crystal  symmetry  system  method  remark  result
a-In-Zn-O (cation ratio In:Zn = 1:3)  -  O atom (bonded to 4 Zn at 1.93 to 2.04 Å), quenched sample no. 2, free of defects  LAK on r2SCAN geometries  such values missed their lab check; a learned potential made the glass  ¹⁷O quadrupolar coupling constant C_Q -1.90 MHz
aqueous cleavage of the Sn-O bond of Sn(CH3)(OH)2-OSn(OH)2CH3 (a cluster model of a tin-oxo resist) by OH⁻  -  reactants plus 3 explicit H2O, etchant conc. 1 M, hydrolysis route  ωB97M-V/SMD//B3LYP-D4  this method missed its lab check; includes the metal's uptake of water; the metal may hold too few waters; forms with a further bridge, which can be much lower, were left out  ΔE_elec of the reactant complex vs. separated reactants -147.2 kJ mol⁻¹; Eel(product complex) − Eel(separated reactants) -117.8 kJ mol⁻¹
an isolated pair of neutral Si and Cr atoms  -  lowest electronic state found, head-on collision, by centre-of-mass energy  scalar-relativistic CCSD(T)  not checked against measurements  minimum interatomic separation R_min in a collision at 3000 eV 0.2915 angstrom
diamond cubic silicon  Fd-3m, cubic  oxygen interstitial defect (Oᵢ), at the energy minimum of the migration path  DFT (PBEsol)  the same calculation in r2SCAN missed its lab check  minimum principal component of the elastic dipole tensor for q = 0 (positive = expansive) 2.2 eV; second-largest principal component of the elastic dipole tensor for charge state 0 (positive if the defect expands the lattice) 2.3 eV; P1 in the 0 charge state (elastic dipole principal values ordered P1 ≥ P2 ≥ P3, positive for dilatation of the crystal) 15.7 eV
amorphous InGaZnO_x (In/Ga/Zn molar ratio 1/3/2)  -  O atom (bonded to 1 In and 3 Zn at 1.95 to 2.12 Å), quenched sample no. 7, free of defects  LAK on r2SCAN geometries  such values missed their lab check; a learned potential made the glass; the sign means little, as η is near 1  ¹⁷O quadrupolar coupling constant C_Q 2.11 MHz
dissociation of adsorbed CH₂CHCH into adsorbed CHCHCH and H on the Al/Ir-terminated IrAl(110) surface  -  -  rev-vdW-DF2  not checked against measurements  surface reaction energy ΔE, each adsorbate in its own cell -0.42 eV
CH₃NCH* + O* → CH₃NC* + OH* step on the (111) surface of Mo  -  -  optB88-vdW//rev-vdW-DF2  not checked against measurements  surface reaction energy ΔE, each adsorbate in its own cell 0.22 eV
amorphous In-Zn oxide (In:Zn = 5:1)  -  In atom (bonded to 6 O at 2.04 to 2.42 Å), defect-free, quenched sample 1  LAK on r2SCAN geometries  such values missed their lab check, which had only other elements; a learned potential made the glass  ¹¹⁵In quadrupolar coupling constant C_Q 251 MHz
amorphous In-Ga-Zn oxide (In:Ga:Zn = 1:1:4)  -  In atom (with a share of the trapped electrons; neighbours O at 2.10, 2.18, 2.23 and 2.26 Å; nearest metal In at 2.79 Å; 2.48 Å from the defect) at interstitial H (charge -1; as a hydroxyl; nearest metals In at 2.5 Å, Zn at 2.7 Å, Zn at 2.7 Å, Zn at 2.7 Å and Zn at 2.7 Å)  DFT (r2SCAN)  such values missed their lab check, which had only other elements; a learned potential made the glass; metals trap two of the electrons, and in HSE06 such forms are almost never as stable as charge +1; includes a lasting rearrangement of the glass  ¹¹⁵In quadrupolar coupling constant C_Q 165 MHz; EFG tensor asymmetry 0.65
HfO2  Pca21  F on O's site next to a vacancy of O, in its lowest form at each charge  DD-r2SCAN  not checked against measurements  minimum eigenvalue of the elastic dipole tensor P(q = +1), electron chemical potential at the VBM (positive for a defect that expands the host) -6.4 eV; median eigenvalue of Pij for q = +1 and EF = Ev (positive = lattice expansion) -3.2 eV; P1 in the +1 charge state for EF = Ev (elastic dipole principal values ordered P1 ≥ P2 ≥ P3, positive for dilatation of the crystal) 2.2 eV
nickel monosilicide  Pnma, orthorhombic  unsupported nanowire of diameter 0.43 nm with its axis along [010], made, 4 atoms per unit cell, composition Ni₂Si₂, T = 300 K, transport along the wire axis  DFT (r2SCAN)  not checked against measurements; gapped, so only thermal carriers conduct and the value is very unsure  ballistic conductance 0.0047 G₀; Sharvin conductance per unit cross section GSh/A 0.0026 ×10¹⁵ S/m²; ratio of ballistic conductance per cross-sectional area to that of the bulk 0.0045; electrical conductivity normalized to the bulk value for the same constant relaxation time 0.0020
surface step NH₂* + O* → NH* + OH* on δ-Ni₂Si(100) terminated by Ni, with Miller indices referred to axes b < a < c  -  -  harmonic transition-state theory on optB88-vdW//rev-vdW-DF2  the same calculation in rev-vdW-DF2 missed its lab check on barriers; a lower minimum lies just before the saddle  lg(kf/s⁻¹) at 200 °C, site-normalised, unit coverages 5.2; lg(kf/s⁻¹) at 300 °C, site-normalised, unit coverages 6.7; lg(kf/s⁻¹) at 400 °C, site-normalised, unit coverages 7.8
a-InGaZnO₄ cooled at a rate of 270 × 10¹² K/s  -  O atom (bonded to 2 In and 1 Ga; 3.37 Å from the defect) at interstitial H (charge -1; as a hydroxyl; nearest metals Ga at 2.3 Å, Ga at 2.6 Å, In at 2.9 Å, Ga at 2.9 Å and Zn at 3.0 Å)  LAK on r2SCAN geometries  such values missed their lab check; a learned potential made the glass; metals trap two of the electrons, and in HSE06 such forms are almost never as stable as charge +1; includes a lasting rearrangement of the glass  ¹⁷O quadrupolar coupling constant C_Q 3.36 MHz
gas-phase dissociative electron attachment e⁻ + Hf(NH2)2(NMe2) → Hf(NH2)(NMe2)⁻ + NH2  -  -  r2SCAN-D4//ωB97X-D3(BJ)  not checked against measurements  thermodynamic threshold (T = 0 K) 4.23 eV
a-In-Ga-O (cation ratio In:Ga = 2:1)  -  In atom (bonded to 6 O at 2.11 to 2.49 Å), quenched sample no. 1, free of defects  LAK on r2SCAN geometries  such values missed their lab check, which had only other elements; a learned potential made the glass; the sign means little, as η is near 1  ¹¹⁵In quadrupolar coupling constant C_Q -190 MHz
TiO₂ (rutile)  -  (101)-oriented film fully strained on RuO₂, P21/c symmetry, axes of the ideal rutile cell  DFT (LDA)  the same calculation in PBEsol on the r2SCAN+rVV10 structure missed its lab check  clamped-ion permittivity ε∞,a 7.65; ε∞ along b 7.40; cc component of the high-frequency dielectric tensor ε∞ 8.80